Se replacing S (next to 6 Hf) in hexagonal HfZrCS (P-6m2) (sublattice concentration 1/8) was studied in r2SCAN+D3(BJ), where its substitution energy E_sub equals 0.9 eV.
Se substituting for P in MoPAs (C2/m) (1 in 12) was studied in PET-OMat-S (machine-learned potential), where its substitution energy E_sub equals 0.7 eV.
Fe replacing Ni in tetragonal CoNiCuAl3 (P4mm) (sublattice concentration 1/4) was studied in SevenNet-l3i5 (machine-learned potential), where its substitution energy E_sub equals 0.3 eV.
Within PET-OMat-S (machine-learned potential), Sc replacing Y in y-yttrium pyrosilicate (sublattice concentration 1/8) is found to have a substitution energy E_sub of 0.9 eV.
Se replacing Si in CdI2-type silicon disulfide (sublattice concentration 1/9) was studied in r2SCAN+D3(BJ), where its substitution energy E_sub equals 3.0 eV.
Within PBEsol, I replacing Br (4-fold site) in triclinic RbBr2Cl (P-1) (sublattice concentration 1/12) is found to have a substitution energy E_sub of -0.1 eV.
In replacing Mg in orthorhombic MgYCu (Pbcm) (sublattice concentration 1/8) was studied in SG4, where its substitution energy E_sub equals -0.8 eV.
F replacing N (site 2 of 2) in hexagonal Hf4ZnN3 (P63/mmc) (sublattice concentration 1/18) was studied in N12 (remark: doubtful: it includes the strain energy of another functional's geometry), where its substitution energy E_sub equals 1.0 eV.